| Compound | Symmetry | Method | Result |
|---|---|---|---|
| monoclinic Lu4Te3S2O2 | C2 | B1WC | 193 nm refractive index 2.329; optical extinction coefficient at a wavelength of 193 nm 1.740 |
| D03 WTa3 | Fm-3m | MS2 | 193 nm refractive index 1.398 |